{"formula": "alpha-cristobalite SiO₂ (101) surface carrying 4.9 × 10¹⁴ single silanols/cm²", "case": "gain peak (mostly the umbrella of CH3 bonded to C) in the infrared difference spectrum (after less before, reacting groups only, field normal to the surface, 20 cm-1 line width) of the step O-HfCl3* + iPrOH → O-HfCl2(OiPr)* + HCl (earlier: HfCl4 binds at O-H and loses Cl as HCl), 1.6 nm² cell", "xc": "r2SCAN+rVV10", "remark": "such values missed their lab check in r2SCAN+rVV10; the product may have lower forms", "harmonic frequency [cm^-1]": 1381}